Computed values

## Cd2Hg2STe3(0 1 0) slab (Cm, no. 8), slab thickness = 6.7 Å
HISS results
calculated band gap: 2.0 eV

## Ta12VMo11C4N12 (I4mm, no. 107)
r2SCAN+D3(BJ)-ATM results
density of states within about 0.4 eV of the Fermi level: 0.413 states/eV per atom

## Mg2V3O8(1 0 0) slab (C2/m, no. 12), slab thickness = 4.9 Å
HISS results
remark: doubtful: this k-mesh is coarse for a metal
electron affinity: 1.8 eV

## Hf2TaS3Te3 (Cm), sheet, 1 layer
rMS-RPBEl results
calculated band gap: 0.0 eV

## Ba3MgLa3Se8 (R-3m, no. 166), neutral lanthanum-on-barium antisite, cell size N_atoms = 30
AM05 results
density of states within about 0.4 eV of the Fermi level: 0.275 states/eV per atom

## Y4PdS2 (Cmcm, no. 63), neutral palladium vacancy, cell size N_atoms = 28
r2SCAN+SOC results
density of states within about 0.4 eV of the Fermi level: 0.681 states/eV per atom

## Sr4ZnIn, (110) film, about 8 Å thick, with Al for the outermost In
HSE06 hybrid DFT results
calculated band gap: 0.0 eV

## Ir4Rh2Co2Al7Ga (R-3m, no. 166), dopants far apart
r2SCAN meta-GGA results
remark: doubtful
density of states within about 0.4 eV of the Fermi level: 0.363 states/eV per atom

## ScZr8 (P6/mmm, no. 191)
r2SCAN meta-GGA results
formation energy: 0.0 eV per atom

## Zr4NO (I4_1md, no. 109)
SevenNet-0 (machine-learned potential) results
remark: without LO-TO splitting
highest zone-center phonon frequency: 512 cm⁻¹

## TaVB4 (P6/mmm), (11-20) surface, 7.6 Å film
optB88-vdW results
remark: doubtful: it includes the strain energy of another functional's geometry
surface energy: 2.9 J/m²

## Hf5ZrC4N2 (P3m1, no. 156), sulfur incorporated on the carbon sublattice (site 1 of 4), 1 of 16 replaced
PET-OMAD-S (machine-learned potential) results
substitution energy: 0.7 eV